According to DD-PBE0 on HSE06 geometries, a hydrogen–fluorine defect pair ($\mathrm{H_{i}}$–$\mathrm{F_{O}}$) in ZrSiO$_{4}$ (I4$_{1}$/amd) (charge -1, spin 1/2, about C1 symmetry, nucleus: O with 1 Si at 1.65 Å and 2 Zr at 2.17 to 2.25 Å, 4.49 Å from the atom with the most spin) has an isotropic part of the ¹⁷O hyperfine tensor of -6.01 MHz, a ¹⁷O anisotropic hfi parameter (A∥ − a)/2 of -0.35 MHz and a net unpaired spin inside the atomic Voronoi polyhedron of 0.002 electrons.
At the r2SCAN+rVV10 level, one N atom on free-standing graphene with a Stone-Wales defect (remark: r2SCAN+rVV10 missed the one such barrier measured; bonds of the sheet break open) shows an E(TS) − E(sheet) − E(free atom) for passage through the sheet of -1.20 eV, an energy at the penetration saddle point, ½ N$_{2}$ reference of 3.57 eV and a penetration TS energy referenced to an adatom on the defect-free sheet of -0.75 eV.
According to RPBE, Fe2/Co(0001) (most favorable adsorption geometry found, cluster unreacted with the surface) (remark: the same calculation in r2SCAN+rVV10 missed its lab check) has a per-atom dissociation energy of the supported cluster into isolated adatoms of 0.07 eV, a detachment energy of one atom to an isolated adatom of 0.14 eV, a per-atom energy with the bulk metal as zero of 0.77 eV and a cluster binding energy per atom with respect to atoms in vacuum (> 0 if bound) of 3.50 eV.
According to HSE06, substitutional silicon (Si_Al) with additional hydrogen near the a-Al$_{2}$O$_{3}$/a-InGaZnO$_{4}$ heterointerface (at a depth of 0.9 Å in amorphous Al$_{2}$O$_{3}$ from interface 1) (remark: one site in one model; a metastable level; the passivant doesn't stay bonded at the defect; this method missed its lab check) has a (+1/0) charge transition level above the a-InGaZnO$_{4}$ VBM of 1.48 eV.
According to LAK on r2SCAN geometries, an In atom (bonded to 5 O and 1 H; to 6 O without the defect; 1.98 Å from the defect) at an O vacancy holding one H (charge +1; as H on metal; the missing O was bonded to 3 In; nearest metals In at 1.9 Å, In at 2.0 Å, In at 2.1 Å, In at 3.6 Å and In at 3.7 Å) in amorphous In-Zn oxide (In:Zn = 5:1) (remark: such values missed their lab check, which had only other elements; a learned potential made the glass) has a ¹¹⁵In nuclear quadrupole coupling constant (C_Q) of 203 MHz.
According to ωB97X-D3(BJ), gaseous GaMe3(thf)⁺ (doublet, cation of: trimethyl(tetrahydrofuran)gallium) has a Hirshfeld charge q(Ga) of 0.54 e, a least positive Hirshfeld charge on one methyl ligand of -0.07 e, a maximum Hirshfeld charge on a single methyl ligand of 0.21 e, a Hirshfeld fragment charge, THF of 0.39 e, a Hirshfeld spin population on the Ga atom of 0.12 and a minimum Hirshfeld spin population on a single methyl ligand of 0.05.
At the TASK on r2SCAN+rVV10 geometries level, Fe-doped 2H-MoS$_{2}$ (P63/mmc) with 4.17% of Mo sites substituted (7.7×10²⁰ cm⁻³) (bulk layered crystal, periodic neutral dopants, undoped r2SCAN+rVV10 lattice, site symmetry mm2, no SOC) (remark: not checked against measurements; another form is close in energy, and other methods may prefer it) shows a calculated majority-spin in-gap impurity band centroid above the valence band edge of 0.39 eV, a calculated energy of the in-gap impurity band bottom in the majority-spin channel with respect to the valence band edge of 0.28 eV, a calculated top of the spin-up (majority) in-gap impurity band, referenced to the valence band top of 0.50 eV, an in-gap impurity band filling (majority spin) of 0.0 %, a fraction of the majority-spin in-gap impurity band localized on Fe of 29 % and a percentage of the dopant-induced majority-spin band in the gap residing on the atoms next to iron of 38 %.
At the harmonic transition-state theory on r2SCAN+rVV10//rev-vdW-DF2 level, the reaction Al(C2H5)* → Al* + C2H5* on Al-terminated D023-ZrAl3(110) (remark: the same calculation in rev-vdW-DF2 missed its lab check on barriers) shows a log10 k$_{f}$(200 °C) in s⁻¹ of 3.7, a log10 k$_{f}$(300 °C) in s⁻¹ of 5.2, a log10 k$_{f}$(400 °C) in s⁻¹ of 6.3 and a log10 of the reverse rate coefficient in s⁻¹ per surface site at 300 °C, for unit coverages of the reacting species of 6.8.
At the DD-RSH-CAM level, boron in an interstitial position in Al$_{5}$Y$_{3}$O$_{12}$ garnet (remark: this charge state isn't settled) shows a d$_{NN}$(B–O) at q = -2 of 1.47 angstrom and a d$_{NN}$(B–O) at q = -3 of 1.54 angstrom.
At the one-shot HSE06 on r2SCAN+rVV10 orbitals and geometries level, an unsupported (101) nanosheet comprising 6 cationic layers of t-HfO$_{2}$ (P42/nmc) (indexed on a 3.6 × 3.6 × 5.2 Å cell, with 2 H2O taken up on each face, doped with 2 Y for Hf and 1 O vacancy per 45 Å² cell, dopants in the second cation layer at the face with the lower vacuum level before doping) (remark: the same calculation in r2SCAN+rVV10 missed its lab check; the doped film is only metastable with the dopants in the middle) shows a dopant segregation energy E$_{seg}$ referenced to the film's middle layers (negative when segregation is favoured) of 0.010 eV per Y.
At the r2SCAN level, a Ga atom (bonded to 5 O; 3.13 Å from the defect) at interstitial H (charge -1; as a hydroxyl; nearest metals Ga at 2.3 Å, Ga at 2.4 Å, In at 2.7 Å, In at 2.8 Å and In at 3.0 Å) in amorphous oxide with a metal composition of In:Ga:Zn = 2:3:1 (remark: such values missed their lab check; a learned potential made the glass; metals trap two of the electrons, and in HSE06 such forms are almost never as stable as charge +1; includes a lasting rearrangement of the glass) shows a ⁷¹Ga NMR quadrupolar coupling parameter C_Q of 10.1 MHz and an electric-field-gradient (EFG) asymmetry η of 0.13.
At the r2SCAN level, rhodium in an interstitial position in TaN (P$\bar{6}$2m) (remark: not checked against measurements; may not be converged with the cell's size; it pushes an atom of N off its site) shows an E$_{sol}$(Rh) vs. bulk Rh of 7.17 eV.